Calculated properties

At the hybrid DFT (HSE06) level, Mo on Hf's site in monoclinic HfO2 (P21/c) (net spin 2 μB at charge -2 and 1 μB at charge -3) (remark: one charge is never the lowest (negative U); the host also self-traps holes; such values missed their lab check) shows an emission width at 0 K (hole capture at charge -3) of 0.46 eV.